Within r2SCAN, Ra2FeCu3As4 (P42/mcm) is found to have a site magnetic moment (max.) of 3.02 Bohr magnetons, a saturation magnetization of 0.18 T, a magnitude of the spin polarization at the Fermi level of 51 % and a magnetic energy difference ΔE = E_other − E_FM (lowest-energy other order) of 41 meV per magnetic atom.

FeSi-type RuSi (temperature: 300, doping: 20) was studied in scattering in proportion to the density of states in r2SCAN with spin-orbit coupling, where its Seebeck coefficient at 300 K and an electron concentration of 10²⁰ cm⁻³ with a scattering rate proportional to the density of states equals -376 μV K⁻¹ and its p-type Seebeck coefficient S (10²⁰ cm⁻³, 300 K, DOS-proportional scattering) equals 205 μV K⁻¹.

Ge3SiO8 (P21/c) was studied in HSEsol, where its calculated minimum direct band gap equals 4.75 eV, its ρ_calc equals 5.95 g/cm^3 and its energy above the convex hull of competing phases equals 34 meV atom⁻¹.

ferroelectric PbBi2Nb2O9 was studied in r2SCAN, where its modulus of rigidity (G) equals 42 GPa and its Young modulus equals 104 GPa.

CaMgTe2 (R-3m) was studied in HSE06, where its calculated minimum direct band gap equals 3.24 eV.

Y4GaTe3 (P63/mmc) was studied in r2SCAN, where its modulus of rigidity (G) equals 27 GPa and its Young modulus equals 71 GPa.

Within r2SCAN, the La2CoCuGe2N2 (111) surface (P-4m2) (remark: on (111), nearest to N) is found to have a ΔE‡_diss(NH3*, r²SCAN) of 0.68 eV and a r2SCAN TS energy for NH3 dissociation relative to the gas-phase molecule and clean surface of -0.15 eV.

Within r2SCAN, ReCoB (Pnma) is found to have a formation energy from the elements of -0.22 eV per atom.

NiAlF7 (P21/c) was studied in r2SCAN, where its ρ_calc equals 3.68 g/cm^3, its energy above the convex hull of competing phases equals 25 meV atom⁻¹ and its E_coh equals 4.17 eV per atom.

KNb3Cl8 (P3m1) was studied in r2SCAN+rVV10, where its ρ_calc equals 3.23 g/cm^3, its energy above the convex hull of competing phases equals 73 meV atom⁻¹ and its E_coh equals 4.31 eV per atom.

In the lab, LuAlO3 (perovskite, Pnma) shows a density of 8.3 g/cm³ (single crystal, Ce-activated). Within r2SCAN, LuAlO3 (Ia-3) is found to have a ρ_calc of 7.39 g/cm^3, an energy above the convex hull of competing phases of 43 meV atom⁻¹ and an E_coh of 6.86 eV per atom.

the α-ZrSi (001) surface (Pnma) was studied in r2SCAN, where its specific surface energy equals 1.89 J/m2.